## pristine tungsten (100) surface, one impact of a neutral 8 eV He atom, incident along the normal, on a line that passes 1.08 Å from W at the top and 1.44 Å from W 1.5 Å below the top, slab at 0 K
r2SCAN molecular dynamics results
remark: one trajectory, not a mean
deepest penetration of the helium projectile beneath the uppermost slab atom (negative if it stays above that atom): -0.28 Å
projectile–W distance of closest approach: 1.40 Å
maximum recoil energy Er,max of W slab atoms: 0.18 eV